Randomly distributed substitutional Al on Ir sites in IrAl [#221] (11.8 per 100 lattice sites, or 24% of the Ir sites) was studied in DFT (PBEsol) (remark: a cell changed shape, which a film might not allow), where its typical nearest-neighbour Ir–Ir separation equals 2.89 Å, its typical distance d(Ir–Al) to the closest Al atom equals 2.55 Å and its typical nearest-neighbour Al–Al separation equals 2.67 Å.